formula  space group  method  result
Ni5Sb2  C2/m  r2SCAN meta-GGA  imaginary dielectric function ε<sub>2</sub> (interband only) at 3 eV 9.7; imaginary dielectric function ε<sub>2</sub> (interband only) at 5 eV 9.2
Sc<sub>5</sub>Mg<sub>2</sub>Ir<sub>2</sub>Pd  P4/mbm  r2SCAN meta-GGA  imaginary dielectric function ε<sub>2</sub> (interband only) at 3 eV 11; imaginary dielectric function ε<sub>2</sub> (interband only) at 5 eV 8.6
ScMgZrIr  F-43m  r2SCAN meta-GGA  imaginary dielectric function ε<sub>2</sub> (interband only) at 0.5 eV 47; imaginary dielectric function ε<sub>2</sub> (interband only) at 0.75 eV 40; imaginary dielectric function ε<sub>2</sub> (interband only) at 1 eV 24; imaginary dielectric function ε<sub>2</sub> (interband only) at 1.25 eV 19; imaginary dielectric function ε<sub>2</sub> (interband only) at 1.5 eV 17; imaginary dielectric function ε<sub>2</sub> (interband only) at 2 eV 13
LaGaSi  P6<sub>3</sub>/mmc  r2SCAN meta-GGA  imaginary dielectric function ε<sub>2</sub> (interband only) at 0.5 eV 53; imaginary dielectric function ε<sub>2</sub> (interband only) at 0.75 eV 42; imaginary dielectric function ε<sub>2</sub> (interband only) at 1 eV 35; imaginary dielectric function ε<sub>2</sub> (interband only) at 1.25 eV 31; imaginary dielectric function ε<sub>2</sub> (interband only) at 1.5 eV 32; imaginary dielectric function ε<sub>2</sub> (interband only) at 2 eV 15
LiYbGaF6  P-31c  r2SCAN meta-GGA  imaginary dielectric function ε<sub>2</sub> (interband only) at 3 eV 0.13; imaginary dielectric function ε<sub>2</sub> (interband only) at 5 eV 0.07
BaMg<sub>2</sub>Zn<sub>3</sub>  Cmcm  r2SCAN meta-GGA  imaginary dielectric function ε<sub>2</sub> (interband only) at 3 eV 8.1; imaginary dielectric function ε<sub>2</sub> (interband only) at 5 eV 2.7
Ir<sub>2</sub>AgZn<sub>3</sub>  Cmmm  r2SCAN meta-GGA  imaginary dielectric function ε<sub>2</sub> (interband only) at 0.5 eV 28; imaginary dielectric function ε<sub>2</sub> (interband only) at 0.75 eV 25; imaginary dielectric function ε<sub>2</sub> (interband only) at 1 eV 29; imaginary dielectric function ε<sub>2</sub> (interband only) at 1.25 eV 24; imaginary dielectric function ε<sub>2</sub> (interband only) at 1.5 eV 22; imaginary dielectric function ε<sub>2</sub> (interband only) at 2 eV 22
LaNi<sub>4</sub>Ge<sub>2</sub>  R-3m  r2SCAN meta-GGA  imaginary dielectric function ε<sub>2</sub> (interband only) at 3 eV 9.9; imaginary dielectric function ε<sub>2</sub> (interband only) at 5 eV 7.0
TiCuZn  P4/nmm  r2SCAN meta-GGA  imaginary dielectric function ε<sub>2</sub> (interband only) at 3 eV 11; imaginary dielectric function ε<sub>2</sub> (interband only) at 5 eV 7.7
Y4Ni3Al  Pmm2  r2SCAN meta-GGA  imaginary dielectric function ε<sub>2</sub> (interband only) at 0.5 eV 72; imaginary dielectric function ε<sub>2</sub> (interband only) at 0.75 eV 56; imaginary dielectric function ε<sub>2</sub> (interband only) at 1 eV 37; imaginary dielectric function ε<sub>2</sub> (interband only) at 1.25 eV 33; imaginary dielectric function ε<sub>2</sub> (interband only) at 1.5 eV 24; imaginary dielectric function ε<sub>2</sub> (interband only) at 2 eV 16
cerium disulfide  Pnma  r2SCAN meta-GGA  imaginary dielectric function ε<sub>2</sub> (interband only) at 0.5 eV 0.94; imaginary dielectric function ε<sub>2</sub> (interband only) at 0.75 eV 0.87; imaginary dielectric function ε<sub>2</sub> (interband only) at 1 eV 1.9; imaginary dielectric function ε<sub>2</sub> (interband only) at 1.25 eV 0.59; imaginary dielectric function ε<sub>2</sub> (interband only) at 1.5 eV 0.63; imaginary dielectric function ε<sub>2</sub> (interband only) at 2 eV 0.97
SrLa2Ru  P-3m1  r2SCAN meta-GGA  imaginary dielectric function ε<sub>2</sub> (interband only) at 0.5 eV 57; imaginary dielectric function ε<sub>2</sub> (interband only) at 0.75 eV 33; imaginary dielectric function ε<sub>2</sub> (interband only) at 1 eV 21; imaginary dielectric function ε<sub>2</sub> (interband only) at 1.25 eV 18; imaginary dielectric function ε<sub>2</sub> (interband only) at 1.5 eV 18; imaginary dielectric function ε<sub>2</sub> (interband only) at 2 eV 17
NaCl-type PaP  -  r2SCAN meta-GGA  imaginary dielectric function ε<sub>2</sub> (interband only) at 3 eV 6.9; imaginary dielectric function ε<sub>2</sub> (interband only) at 5 eV 5.9
Sr2FeHfO6  Fm-3m  r²SCAN+U  imaginary dielectric function ε<sub>2</sub> (interband only) at 3 eV 0.67; imaginary dielectric function ε<sub>2</sub> (interband only) at 5 eV 1.4
RhCu<sub>5</sub>Au<sub>6</sub>  Immm  r2SCAN meta-GGA  imaginary dielectric function ε<sub>2</sub> (interband only) at 3 eV 8.8; imaginary dielectric function ε<sub>2</sub> (interband only) at 5 eV 5.3
TbIrSi<sub>3</sub>  I4mm  r2SCAN meta-GGA  imaginary dielectric function ε<sub>2</sub> (interband only) at 0.5 eV 26; imaginary dielectric function ε<sub>2</sub> (interband only) at 0.75 eV 27; imaginary dielectric function ε<sub>2</sub> (interband only) at 1 eV 34; imaginary dielectric function ε<sub>2</sub> (interband only) at 1.25 eV 24; imaginary dielectric function ε<sub>2</sub> (interband only) at 1.5 eV 24; imaginary dielectric function ε<sub>2</sub> (interband only) at 2 eV 24
HfAu<sub>2</sub>Zn<sub>3</sub>  P6/mmm  r2SCAN meta-GGA  imaginary dielectric function ε<sub>2</sub> (interband only) at 0.5 eV 32; imaginary dielectric function ε<sub>2</sub> (interband only) at 0.75 eV 35; imaginary dielectric function ε<sub>2</sub> (interband only) at 1 eV 56; imaginary dielectric function ε<sub>2</sub> (interband only) at 1.25 eV 34; imaginary dielectric function ε<sub>2</sub> (interband only) at 1.5 eV 23; imaginary dielectric function ε<sub>2</sub> (interband only) at 2 eV 15
Sr<sub>2</sub>In<sub>5</sub>Sn<sub>4</sub>  C2/m  r2SCAN meta-GGA  imaginary dielectric function ε<sub>2</sub> (interband only) at 0.5 eV 98; imaginary dielectric function ε<sub>2</sub> (interband only) at 0.75 eV 69; imaginary dielectric function ε<sub>2</sub> (interband only) at 1 eV 53; imaginary dielectric function ε<sub>2</sub> (interband only) at 1.25 eV 42; imaginary dielectric function ε<sub>2</sub> (interband only) at 1.5 eV 33; imaginary dielectric function ε<sub>2</sub> (interband only) at 2 eV 26
Ti5Ta2Mo5  C2/m  r2SCAN meta-GGA  imaginary dielectric function ε<sub>2</sub> (interband only) at 0.5 eV 120; imaginary dielectric function ε<sub>2</sub> (interband only) at 0.75 eV 69; imaginary dielectric function ε<sub>2</sub> (interband only) at 1 eV 46; imaginary dielectric function ε<sub>2</sub> (interband only) at 1.25 eV 36; imaginary dielectric function ε<sub>2</sub> (interband only) at 1.5 eV 31; imaginary dielectric function ε<sub>2</sub> (interband only) at 2 eV 26
Sc4IrPt3  Pmmm  r2SCAN meta-GGA  imaginary dielectric function ε<sub>2</sub> (interband only) at 0.5 eV 35; imaginary dielectric function ε<sub>2</sub> (interband only) at 0.75 eV 30; imaginary dielectric function ε<sub>2</sub> (interband only) at 1 eV 18; imaginary dielectric function ε<sub>2</sub> (interband only) at 1.25 eV 10; imaginary dielectric function ε<sub>2</sub> (interband only) at 1.5 eV 9.9; imaginary dielectric function ε<sub>2</sub> (interband only) at 2 eV 7.5
Zr<sub>4</sub>RhCu  Cmmm  r2SCAN meta-GGA  imaginary dielectric function ε<sub>2</sub> (interband only) at 0.5 eV 73; imaginary dielectric function ε<sub>2</sub> (interband only) at 0.75 eV 64; imaginary dielectric function ε<sub>2</sub> (interband only) at 1 eV 49; imaginary dielectric function ε<sub>2</sub> (interband only) at 1.25 eV 42; imaginary dielectric function ε<sub>2</sub> (interband only) at 1.5 eV 34; imaginary dielectric function ε<sub>2</sub> (interband only) at 2 eV 29
Zr<sub>3</sub>Te  P4/mmm  r2SCAN meta-GGA  imaginary dielectric function ε<sub>2</sub> (interband only) at 0.5 eV 36; imaginary dielectric function ε<sub>2</sub> (interband only) at 0.75 eV 36; imaginary dielectric function ε<sub>2</sub> (interband only) at 1 eV 34; imaginary dielectric function ε<sub>2</sub> (interband only) at 1.25 eV 30; imaginary dielectric function ε<sub>2</sub> (interband only) at 1.5 eV 24; imaginary dielectric function ε<sub>2</sub> (interband only) at 2 eV 20
ZrPd<sub>2</sub>Al<sub>5</sub>  I4/mmm  r2SCAN meta-GGA  imaginary dielectric function ε<sub>2</sub> (interband only) at 3 eV 16; imaginary dielectric function ε<sub>2</sub> (interband only) at 5 eV 10
Ba2CuAu6Bi  C2/m  r2SCAN meta-GGA  imaginary dielectric function ε<sub>2</sub> (interband only) at 0.5 eV 45; imaginary dielectric function ε<sub>2</sub> (interband only) at 0.75 eV 29; imaginary dielectric function ε<sub>2</sub> (interband only) at 1 eV 29; imaginary dielectric function ε<sub>2</sub> (interband only) at 1.25 eV 31; imaginary dielectric function ε<sub>2</sub> (interband only) at 1.5 eV 30; imaginary dielectric function ε<sub>2</sub> (interband only) at 2 eV 16